Simulation summary

[r²SCAN] magnesium solute at the Σ7 CSL symmetric tilt boundary (321)[-111] in fcc copper, substituting for Cu 1.8 Å from the boundary plane, one solute atom per 0.96 nm² (remark: this method missed its lab check): segregation energy relative to a substitutional site in bulk Cu (negative = favorable segregation) = -0.34 eV